Calculated properties

Crystal & Symmetry & Case & Method & Remark & Result \\
\hline
C12A7 electride (Al$_{7}$Ca$_{6}$O$_{16}$) & - & - & a search for hops corrected in HSE06 (with a learned potential, which alone relaxed some or all structures) & - & E$_{m}$ (Cu_i, lowest-barrier path, HSE06) 2.327 eV \\
AuYbSi & #44 & - & r²SCAN+rVV10 & - & formation energy from the elements -0.83 eV per atom \\
Ca3In2Ge3 & Pnma & (100) surface & DFT (r2SCAN) & - & surface energy per unit area 0.71 J m⁻² \\
Al$_{4}$Nb$_{2}$Tb (3 0 1) surface & #139 & - & DFT (r2SCAN) & - & work function φ 3.83 eV \\
Ca$_{2}$P$_{2}$Se$_{6}$ & #14 & - & hybrid DFT (HSE06) & - & calculated E$_{g}$ 3.14 eV \\
ilmenite-type SnMnO$_{3}$ & - & neutral oxygen vacancy defect (VO), under oxygen-rich conditions & r²SCAN+U & - & defect formation energy 4.42 eV \\
Fr$_{3}$As$_{2}$Cl$_{9}$ & #62 & - & DFT (r2SCAN) & - & cell volume per atom 31.8 Å3/atom \\
V$_{7}$MnSr$_{16}$O$_{32}$ & #47 & - & r²SCAN+U & - & cell volume per atom 13.2 Å3/atom \\
Dy2SeS & R-3m & (10-17) surface & DFT (r2SCAN) & - & surface energy per unit area 0.90 J m⁻² \\
Ru$_{3}$BaO$_{12}$ & #161 & - & DFT (r2SCAN) & the magnetic order is undecided & net magnetic moment μ 0.12 Bohr magnetons per atom \\
PtNa$_{2}$Te$_{2}$ & #36 & - & r²SCAN+rVV10 & - & formation energy from the elements -0.79 eV per atom \\
Ir$_{2}$Sr$_{13}$ (1 1 1) surface & #2 & - & DFT (r2SCAN) & - & surface energy per unit area 0.35 J m⁻² \\
AlIn$_{3}$Sb$_{4}$ & #215 & - & the study of doping limits (r²SCAN+rVV10, against HSE06's band edges) & - & n-type dopability limit below the conduction-band minimum (CBM) -0.39 eV; Fermi-level limit for hole doping, measured upward from the top of the valence band -0.53 eV; min(n-type doping limit below CBM, p-type doping limit above VBM) -0.53 eV \\
Na2MgSiO4 & Pc & (010) surface & band alignment (HSE06, as a correction to r²SCAN+rVV10) & about 0.4 eV more on a face of like energy & band-edge margin for hydrogen production at pH 7 with the HSE06 hybrid functional 3.15 eV \\
W$_{12}$CrAl$_{7}$O$_{48}$ & #1 & - & hybrid DFT (HSE06) & - & calculated E$_{g}$ 5.03 eV \\
α-VAgO$_{3}$ & - & molybdenum at the vanadium position (Mo$_\text{V}$) & the study of a defect in HSE06 (on r²SCAN's structures) & - & HSE06-calculated depth ΔE of the deepest defect level from the closer of E$_{c}$ and E$_{v}$ 0.73 eV; E$_{C}$ − E$_{D}$ of the dopant (HSE06) 0.73 eV \\
PdSi (2 1 0) surface & #198 & - & DFT (r2SCAN) & - & work function φ 4.67 eV \\
OsO2 & P42/mnm & - & DFT (r2SCAN) & - & {001} Wulff area fraction 0.0 % \\
MoAg$_{2}$O$_{4}$ & #2 & - & DFT (r2SCAN) & - & rigidity modulus 15 GPa; Young modulus 41 GPa \\
Mn6GeSi & P4/mmm & (112) surface & DFT (r2SCAN) & - & work function φ 4.48 eV \\
CdZnGe2P4 & I-4 & Fe on Ge's site & r²SCAN, against HSE06's band edges & - & position of the defect's donor level below E$_{CBM}$ 1.58 eV; acceptor energy level E$_{A}$ measured from the top of the valence band 0.65 eV; depth ΔE of the deepest defect level from the closer of E$_{c}$ and E$_{v}$ 0.65 eV \\
Ba2Ni2Ir & R-3m & - & r²SCAN+rVV10 & the magnetic order is undecided & net magnetic moment μ 0.16 Bohr magnetons per atom \\
MgZr2N & R-3m & interstitial B & DFT (r2SCAN) & with one N atom pushed out of its site & volume occupied by a single inserted B atom 2.9 Å3 \\
Cd$_{2}$Hg$_{2}$MgTe$_{5}$ & #119 & - & DFT (r2SCAN) & - & rigidity modulus 14 GPa; Young modulus 37 GPa \\
AlZr$_{2}$N (10-10) surface & #194 & - & DFT (r2SCAN) & - & surface energy per unit area 1.61 J m⁻² \\
Zr$_{8}$ZnN$_{4}$ & #87 & - & DFT (r2SCAN) & - & bulk modulus 145 GPa \\
Ni$_{6}$Sr$_{3}$Sb$_{4}$As$_{2}$ (0 1 1) surface & #71 & - & the study of adsorption in BEEF-vdW (on RPBE's structures) & - & BEEF-vdW error estimate for E$_{ads}$(C) 0.23 eV; BEEF-vdW ensemble spread in ΔE$_{ads}$(CH$_{3}$) 0.17 eV; BEEF-vdW ensemble uncertainty in the adsorption energy difference between C and CH$_{3}$ 0.29 eV \\
AlAuTi & #194 & - & DFT (r2SCAN) & - & net magnetic moment μ 0.00 Bohr magnetons per atom \\
sigma-AlTa$_{2}$ & - & - & DFT (r2SCAN) & - & average surface energy of the equilibrium crystal shape 2.60 J m⁻²; relative area of the most exposed facet family in the Wulff construction 23 %; equilibrium crystal shape (ECS) flatness 1.01; elongation of the equilibrium crystal shape 1; sphericity Ψ of the equilibrium particle shape 0.98; formation energy at a particle size of 5 nm 0.036 eV per atom \\
V$_{3}$GeN & #63 & - & DFT (r2SCAN) & - & bulk modulus 210 GPa \\
Cu$_{17}$Y$_{2}$ (11-20) surface & #166 & - & DFT (r2SCAN) & - & energy of adsorption of H$_{2}$O (r²SCAN meta-GGA) -1.02 eV; energy of adsorption of NH$_{3}$ (r²SCAN meta-GGA) -1.13 eV; r2SCAN adsorption energy difference (H$_{2}$O minus NH$_{3}$) 0.103 eV \\
Ir$_{2}$MgPr$_{2}$ & #71 & - & DFT (r2SCAN) & - & formation energy from the elements -0.64 eV per atom \\